Computed values

| compound | space group | method | lowest optical-branch frequency at the BZ center (negative for an imaginary mode) [1/cm] |
|---|---|---|---|
| Pd5Tl | Cmmm | HSE06 | 96.93 |